Simulation summary

PBE+D3(BJ) predicts that trigonal Ga2Tl2Se3Te (#156) has a C44 of 12.57 GPa.
rev-vdW-DF2 predicts that orthorhombic CdSe (#63) has a mass per unit volume of 6.339 g/cm³, a ⟨dNN⟩ of 2.764 Å, a unit-cell parameter a of 3.915 Å, a unit cell dimension b of 12.92 Å, a unit-cell parameter c of 3.965 Å and a Cd-site bond length averaged over the 5 nearest neighbours of 2.809 Å. In the lab, CdSe (wurtzite, P63mc) shows a density of 5.6738 g/cm³ (298 K, X-ray density).